First-principles data

MgZnCdSSe2 in Cc by DFT-PBEsol -> hole mass (harmonic mean over directions) 0.399 m_e, shear modulus (Hill average) 19.13 GPa, Young's modulus (Hill average) 51.65 GPa, highest zone-centre vibration of the computed cell 339.1 cm⁻¹, energy of mixing from MgCd2SSe2 and MgZn2SSe2 in the Cmc21 structure 0.532 meV/atom, Poisson's ratio (Hill average) 0.350
Mg4SSe2Te in P-4m2 by DFT-PBEsol (remark: doubtful) -> hole mass (harmonic mean over directions) 0.676 m_e
Ag3InGa2O6 in C2/m by r2SCAN+D4 (remark: doubtful) -> hole mass (harmonic mean over directions) 0.728 m_e
ZrGe2S5Te in Cm by r2SCAN+SOC -> hole mass (harmonic mean over directions) 0.852 m_e